Sr<sub>0.938</sub>Cr<sub>0.062</sub>O in Fm-3m, randomly substituted solid solution
functional: r2SCAN meta-GGA
formation energy per atom: -2.86 eV atom⁻¹

Cd<sub>3</sub>Cl<sub>8</sub>Mn in R-3m
functional: r2SCAN+U+rVV10
formation energy per atom: -1.42 eV atom⁻¹

Ba<sub>3</sub>OSi in C2/m
functional: r2SCAN+rVV10
formation energy per atom: -1.33 eV atom⁻¹

TiNi<sub>0.25</sub>Cu<sub>0.75</sub>Si in Pnma, randomly substituted solid solution
functional: r2SCAN meta-GGA
formation energy per atom: -0.64 eV atom⁻¹

Ba4Te3 in R-3m
functional: r2SCAN+rVV10
formation energy per atom: -1.76 eV atom⁻¹

F<sub>2</sub>MgMnO<sub>8</sub>P<sub>2</sub>V in P-1
functional: r2SCAN meta-GGA
formation energy per atom: -2.67 eV atom⁻¹

Y<sub>3.75</sub>Zr<sub>1.25</sub>Ge<sub>3</sub> in P6<sub>3</sub>/mcm, randomly substituted solid solution
functional: r2SCAN meta-GGA
formation energy per atom: -0.85 eV atom⁻¹

Hf<sub>0.733</sub>Zr<sub>0.267</sub>S<sub>3</sub> in P2<sub>1</sub>/m, randomly substituted solid solution
functional: r2SCAN+rVV10
formation energy per atom: -1.41 eV atom⁻¹

Sc<sub>2</sub>Ge<sub>0.2</sub>Si<sub>1.8</sub>O<sub>7</sub> in C2/m, randomly substituted solid solution
functional: r2SCAN meta-GGA
formation energy per atom: -3.37 eV atom⁻¹

Bi<sub>2</sub>O<sub>6</sub>Sr in P-31m
functional: r2SCAN meta-GGA
formation energy per atom: -1.49 eV atom⁻¹

Ba<sub>2</sub>Mg<sub>3</sub>Si<sub>4</sub> in C2/m
functional: r2SCAN meta-GGA
formation energy per atom: -0.41 eV atom⁻¹

Ir<sub>0.254</sub>Pd<sub>0.746</sub> in Fm-3m, randomly substituted solid solution
functional: r2SCAN meta-GGA
formation energy per atom: 0.09 eV atom⁻¹